{"compound": "monoclinic Sc2ZrCl4", "space_group": "Cm, No. 8", "method": "DFT-r2SCAN", "total magnetic moment per atom [μ_B/atom]": 0.0}
{"compound": "tetragonal Rb2MnCl2F4", "space_group": "I4/mmm, No. 139", "method": "r2SCAN+U", "total magnetic moment per atom [μ_B/atom]": 0.0}
{"compound": "TlBiF4", "space_group": "P21/m", "method": "DFT-r2SCAN", "total magnetic moment per atom [μ_B/atom]": 0.0}
{"compound": "orthorhombic Cs2PtP2", "space_group": "Cmcm, No. 63", "method": "DFT-PBE", "total magnetic moment per atom [μ_B/atom]": 0.0}
{"compound": "monoclinic Li2YScMg2Si3", "space_group": "Pm, No. 6", "method": "DFT-PBE", "total magnetic moment per atom [μ_B/atom]": 0.0}
{"compound": "tetragonal Rb2FeF6", "space_group": "I4/mmm, No. 139", "method": "DFT-PBE", "total magnetic moment per atom [μ_B/atom]": 0.2}
{"compound": "monoclinic Hg2AuTe2F", "space_group": "P2_1, No. 4", "method": "r2SCAN+D4", "total magnetic moment per atom [μ_B/atom]": 0.0}
{"compound": "orthorhombic CsW2O6", "space_group": "Imma, No. 74", "method": "r2SCAN+U", "total magnetic moment per atom [μ_B/atom]": 0.1}
{"compound": "tetragonal Cs3FeCl2F4", "space_group": "P4/mmm, No. 123", "method": "r2SCAN+U+rVV10", "total magnetic moment per atom [μ_B/atom]": 0.0}
{"compound": "LiEuN", "space_group": "P42/mmc", "method": "DFT-r2SCAN", "total magnetic moment per atom [μ_B/atom]": 2.3}
{"compound": "monoclinic HfSe2S3", "space_group": "P2_1/m, No. 11", "method": "r2SCAN+rVV10", "total magnetic moment per atom [μ_B/atom]": 0.0}
{"compound": "tetragonal Na4MoFe2As4", "space_group": "I-42m, No. 121", "method": "r2SCAN+rVV10", "total magnetic moment per atom [μ_B/atom]": 0.0}